Q: What does r2SCAN meta-GGA give for Ag2CoSn3Se8 (space group R-3m)?
A: The volume magnetization μ0M is 0.034 T and the spin polarization at the Fermi level is 99 %.

Q: What does r2SCAN meta-GGA give for YPu2F8 (space group C2/m)?
A: The volume magnetization μ0M is 0.69 T and the spin polarization at the Fermi level is 100 %.

Task: estimate the r2SCAN+rVV10 result for La2GdSb3 (space group P-3m1).
Answer: volume magnetization μ0M 0.41 T and spin polarization at the Fermi level 23 %

Task: estimate the r2SCAN meta-GGA result for V15Ru (space group Pm-3m).
Answer: volume magnetization μ0M 0.17 T and spin polarization at the Fermi level -20 %

Task: estimate the r2SCAN meta-GGA result for CaRh3O4 (space group Pm-3n).
Answer: volume magnetization μ0M 0.14 T and spin polarization at the Fermi level -56 %

Q: What does r2SCAN meta-GGA give for Fe14CoSi (space group Cmmm)?
A: The volume magnetization μ0M is 2.40 T and the spin polarization at the Fermi level is -42 %.

Q: What does r2SCAN+U+rVV10 give for CsTiSnBr6 (space group C2)?
A: The volume magnetization μ0M is 0.034 T.

Task: estimate the r2SCAN meta-GGA result for CoNiPt14 (space group Amm2).
Answer: volume magnetization μ0M 0.38 T and spin polarization at the Fermi level -18 %

Q: What does r2SCAN meta-GGA give for HfCoBC (space group P4/nmm)?
A: The volume magnetization μ0M is 0.029 T and the spin polarization at the Fermi level is -25 %.

Task: estimate the r2SCAN meta-GGA result for TaFe4Au (space group F-43m).
Answer: volume magnetization μ0M 1.30 T and spin polarization at the Fermi level -54 %

Task: estimate the r2SCAN meta-GGA result for MnRh6SiAs3 (space group P-6m2).
Answer: volume magnetization μ0M 0.34 T and spin polarization at the Fermi level -17 %

Q: What does r2SCAN meta-GGA give for Am2Ta2O7 (space group Fd-3m)?
A: The volume magnetization μ0M is 1.09 T and the spin polarization at the Fermi level is 99 %.

Task: estimate the r2SCAN meta-GGA result for V2CrIr9 (space group P4/mmm).
Answer: volume magnetization μ0M 0.13 T and spin polarization at the Fermi level 42 %

Q: What does r2SCAN+U+rVV10 give for Ni(H3PO4)2(H2PO4)2 (space group P-1)?
A: The volume magnetization μ0M is 0.081 T.

Task: estimate the r2SCAN+rVV10 result for C6H4Cl2CoN2 (space group Pnma).
Answer: volume magnetization μ0M 0.17 T

Q: What does r2SCAN meta-GGA give for La2CoRuAl6 (space group Fm-3m)?
A: The volume magnetization μ0M is 0.021 T and the spin polarization at the Fermi level is 19 %.

Q: What does r2SCAN meta-GGA give for Fe2Co3 (space group C2/m)?
A: The volume magnetization μ0M is 2.33 T and the spin polarization at the Fermi level is -54 %.

Q: What does r2SCAN+rVV10 give for MnTi4S8 (space group P-3m1)?
A: The volume magnetization μ0M is 0.15 T and the spin polarization at the Fermi level is -62 %.

Q: What does r2SCAN meta-GGA give for Eu6PoO12 (space group R-3)?
A: The volume magnetization μ0M is 1.50 T.

Q: What does r2SCAN+U give for Ra2PuO2(PO4)2 (space group C2/m)?
A: The volume magnetization μ0M is 0.094 T.

Q: What does r2SCAN meta-GGA give for CePtH (space group Cmcm)?
A: The volume magnetization μ0M is 0.20 T and the spin polarization at the Fermi level is 70 %.

Task: estimate the r2SCAN+U result for Ba2CuMgV2F14 (space group C2/c).
Answer: volume magnetization μ0M 0.13 T

Q: What does r2SCAN meta-GGA give for Rh3PdPt12 (space group P4/mmm)?
A: The volume magnetization μ0M is 0.38 T and the spin polarization at the Fermi level is -8 %.

Task: estimate the r2SCAN meta-GGA result for Sc2P (space group Pnma).
Answer: volume magnetization μ0M 0.076 T and spin polarization at the Fermi level 9 %

Task: estimate the r2SCAN+rVV10 result for K8AlSb4 (space group Fd-3m).
Answer: volume magnetization μ0M 0.022 T and spin polarization at the Fermi level -93 %

Task: estimate the r2SCAN meta-GGA result for La2CuZnSi2 (space group P-6m2).
Answer: volume magnetization μ0M 0.042 T and spin polarization at the Fermi level -12 %

Task: estimate the r2SCAN meta-GGA result for Na4CeY3S8 (space group R-3m).
Answer: volume magnetization μ0M 0.031 T

Q: What does r2SCAN meta-GGA give for Ca6SnGe2 (space group Immm)?
A: The volume magnetization μ0M is 0.080 T and the spin polarization at the Fermi level is -56 %.

Task: estimate the r2SCAN meta-GGA result for YbAgMo2O8 (space group I-4).
Answer: volume magnetization μ0M 0.077 T

Q: What does r2SCAN meta-GGA give for Hf2CoRu5B2 (space group P4/mbm)?
A: The volume magnetization μ0M is 0.28 T and the spin polarization at the Fermi level is 8 %.

Task: estimate the r2SCAN meta-GGA result for Nb6VAl (space group Pm-3).
Answer: volume magnetization μ0M 0.10 T and spin polarization at the Fermi level -20 %

Q: What does r2SCAN meta-GGA give for LiPuO2 (space group P2_1/c)?
A: The volume magnetization μ0M is 1.02 T.